Calculated properties

ZrGe (Pnma) by HSE => computed E_gap 0.00 eV [observed: band gap = 0 eV (metallic, no gap)]
K4La3PuO8 (R-3m) by r²SCAN+U => energy above hull (E_hull) 2 meV/atom, mass per unit volume 5.36 g/cm3
Ca2SeCl2 (R-3m) by r²SCAN + SOC => SOC-induced valence-band spin splitting 0.00 meV, spin-splitting coefficient α_VB 0.00 eV Å, spin splitting of the conduction band 0.00 meV, spin-splitting coefficient α for conduction electrons 0.00 eV Å
Mn2Ga (Pnma) by r²SCAN => Mn 3d orbital occupancy per atom 5.6, band center ε_3d − E_F of occupied Mn states -2.86 eV, Ga 4s orbital occupancy per atom 1.3, band center ε_4s − E_F of occupied Ga states -7.06 eV, Ga 4p orbital occupancy per atom 2.8, band center ε_4p − E_F of occupied Ga states -3.31 eV
La5Mg4Ag4 (I4/m) by r²SCAN => spectral width of the indefinite-permittivity range 0.00 eV, mean ε2 over 800–2500 nm (interband only, no Drude term) 45
Fr2NaSbBr6 (Fm-3m) by r²SCAN+rVV10 => first-neighbor distance r(Sb–Br) 2.79 Å, first-neighbor distance r(Na–Br) 2.86 Å, first-neighbor distance r(Fr–Br) 3.99 Å
CeAm4N5 (R-3m) by r²SCAN => cerium 5d density of states at the Fermi energy per eV per cerium atom 0.13, cerium 4f density of states at the Fermi energy per eV per cerium atom 0.51, americium 6d density of states at the Fermi energy per eV per americium atom 0.21, americium 5f density of states at the Fermi energy per eV per americium atom 1.72, nitrogen 2p density of states at the Fermi energy per eV per nitrogen atom 0.14
La6ScIn5 (P2/m) by r²SCAN => total magnetic moment per atom 0.00 μ_B/atom